First-principles data

formula & system & functional & remark & result \\
\hline
β-Si3N4 (0001) with surface densities of 6.0 nm⁻² for NH2 and 6.0 nm⁻² for NH & N atom (in C6H23HfN6Ti; bonded to 2 H, Hf and Ti) of the adsorbed product of the step Hf-N-H* + Ti(NMe2)4 → Hf-N-Ti(NMe2)3* + HNMe2 (earlier: HfCl4 binds at N-H and loses Cl as HCl, then NH3 replaces the grafted group's Cl with NH2, releasing HCl (three times)), θ = 0.67 nm⁻² & r2SCAN ΔSCF on r2SCAN+rVV10 geometries & not checked against measurements; the product may have lower forms & core-level N 1s binding-energy shift (relative to N bonded to 3 H in gaseous NH3) -4.46 eV; initial-state part of the N 1s shift (relative to N bonded to 3 H in gaseous NH3) -1.61 eV; final-state (screening) part of the N 1s shift (relative to N bonded to 3 H in gaseous NH3) -2.85 eV \\
OH- and H-passivated Si(100)-2×1 (one of each per dimer, OH lining one side of the row and H the other) & N atom (in N2, which has no bond to the surface; bonded to N; one of 2 alike) of reacted N2O (split into N2 (with no bond to the surface) and O (on Si)), θ = 0.85 nm⁻² & PBEsol ΔSCF on r2SCAN+rVV10 geometries & not checked against measurements; other products may be lower; less sure, as electrons probably drifted into a level that the hole pulls down; a charge-transfer final state, so the main line may lie higher & core-level N 1s binding-energy shift (relative to N bonded to N in gaseous N2O) -2.84 eV \\